Crystal & Case & Method & Remark & Result \\
\hline
a-InGaZnO4 & O atom (bonded to 1 In and 3 Zn; 3.09 Å from the defect) at an O vacancy holding two H (charge +2; as one H on metal and a hydroxyl; the missing O was bonded to 2 In and 1 Zn; nearest metals In at 2.0 Å, In at 2.3 Å, Zn at 2.7 Å, Ga at 3.4 Å and Ga at 3.6 Å) & DFT (r2SCAN) & such values missed their lab check; a learned potential made the glass; the structure isn't a minimum in HSE06 & ¹⁷O QCC (C_Q) -0.98 MHz; ηQ 0.43 \\
bare Si(001)-2×1 & band of the antisymmetric deformation of CH3 bonded to Si (2 modes per cell) at the reacting site after the step SiH3CH3(g) → SiH2CH3* + H* (at the two atoms of one dimer (bare Si and bare Si)), cell area 2.4 nm² & rev-vdW-DF2 & not checked against measurements; the product may have lower forms & infrared intensity I⊥ (per cell, field perpendicular to the surface plane) 3.1 km/mol \\
(001)-oriented polar orthorhombic Hf0.5Zr0.5O2 (space group Pca2_1) between short-circuited titanium-terminated TiN(111) electrodes & 8 cation planes thick, ordered alloy, rock-salt TiN strained to fit the film, abrupt single-domain model, polarization counted from cubic fluorite, polarized from bottom to top, with one O moved from the film's outermost layer into the electrode at the bottom interface, one per 79 Å², neutral cell, planes counted from the interface that the polarization points away from & r²SCAN+rVV10 & not checked against measurements; an electrode reconstructed; the vacancy moved or changed its form; the defect is spread over several sites; the film became distorted at an interface & Bader charge averaged over the cations in cation plane 1 2.21 e; Bader charge averaged over the cations in cation plane 2 2.67 e; Bader charge averaged over the cations in cation plane 3 2.67 e; Bader charge averaged over the cations in cation plane 4 2.67 e; Bader charge averaged over the cations in cation plane 5 2.67 e; Bader charge averaged over the cations in cation plane 6 2.64 e \\
a-In-Zn-O (cation ratio In:Zn = 1:1) & O atom (bonded to 2 In and 2 Zn; 3.34 Å from the defect) at interstitial H (charge -1; as a hydroxyl; nearest metals In at 2.6 Å, Zn at 2.6 Å, In at 2.6 Å, Zn at 2.7 Å and In at 2.9 Å) & DFT (r2SCAN) & not checked against measurements; a learned potential made the glass; it may ionize in a larger cell; metals trap two of the electrons, and in HSE06 such forms are almost never as stable as charge +1; without the cell's charged background, about 0.2 eV higher per unit of positive charge; with the core hole its sign may differ & initial-state contribution to the O 1s binding energy shift from the average over O atoms in the defect-free film -0.13 eV; initial-state O 1s core-level shift (CLS) from the same atom's binding energy in the pristine structure -0.03 eV \\